Task: estimate the EV93 result for the (101) surface of Y2Au2Sn [P42/mnm, no. 136] (10.7 Å film).
Answer: workfunction 3.10 eV

Q: What does DFT (PBEsol) give for Ca incorporated on the La sublattice in LaAlB2O6 [R-3, no. 148] (1 in 4)?
A: The total spin moment ms of the cell is 1 μB and the maximum spin magnetic moment on a single atom is 0.045 μB.

Task: estimate the HSE06 hybrid DFT result for the (100) surface of Gd2S3-type Sc2O3 (8.4 Å film).
Answer: average nearest-neighbor distance 2.081 Å, distance between the top and bottom atomic planes of the slab 7.602 Å and shortest interatomic distance 2.016 Å

Task: estimate the HISS result for Fe substituting for Pt in CsHPtF6 [C2] (1 in 4).
Answer: theoretical occupied-unoccupied gap 2.333 eV, total spin moment ms of the cell 4 μB and maximum spin magnetic moment on a single atom 3.295 μB

Q: What does BEEF-vdW give for Nb8Pd [I4/mmm, no. 139]?
A: The cell volume per atom is 17.9 Å³ per atom.

Q: What does TM give for Ni3GeSi2 [P21/m, no. 11]?
A: The electronic density of states near the Fermi level (within about 0.4 eV) is 0.315 states/eV per atom.

Q: What does r2SCAN meta-GGA give for HfTiPd [P4/mmm]?
A: The cell volume per atom is 17.6 Å³ per atom.

Q: What does r2SCAN meta-GGA give for In incorporated on the Al sublattice (site 6 of 6) in PtNiCu2Al6 [P3m1, no. 156] (1 in 24)?
A: The energy of substitution is 0.79 eV.

Q: What does r²SCAN+rVV10 give for Au incorporated on the Pt sublattice in CaLaPt4 [F-43m, no. 216] (1 in 16)?
A: The energy of substitution is 0.59 eV.

Task: estimate the optB86b-vdW result for Ge substituting for Sn in Ag7Sn [Fm-3m] (1 in 4) (remark: doubtful).
Answer: electronic density of states near the Fermi level (within about 0.4 eV) 0.302 states/eV per atom

Q: What does DFT (PBEsol) give for a (110) film of TiV2Mo (about 9 Å thick, with Hf for the outermost Ti)?
A: The average nearest-neighbor distance is 2.544 Å, the distance between the outermost atomic planes is 7.018 Å and the distance from a substituted site to the nearest host atom in the film is 2.742 Å.

Task: estimate the r2SCAN meta-GGA result for Zn5SSe2Te2 [I-4m2, no. 119].
Answer: cell volume per atom 24.3 Å³ per atom

Q: What does PBEsol+SOC give for the (001) surface of NdTeCl [P4/nmm, no. 129] (8.0 Å film)?
A: The electron affinity (EA) is 5.43 eV.

Task: estimate the HSE06 hybrid DFT result for neutral Y on the Al site in Y3Zn9Al2 [C2/m, no. 12] (28-atom cell).
Answer: electronic density of states near the Fermi level (within about 0.4 eV) 0.368 states/eV per atom

Task: estimate the PBEsol0 result for a neutral missing As atom (3-fold site) in Ba3Au2Zn2As4 [P-3m1, no. 164] (33-atom cell) (remark: doubtful).
Answer: theoretical largest gap near EF 0.541 eV and theoretical occupied-unoccupied gap 0.541 eV

Q: What does HSE06 hybrid DFT give for the (110) surface of NbPd2 [I4/mmm, no. 139] (11.8 Å film)?
A: The theoretical band gap is 0.00 eV.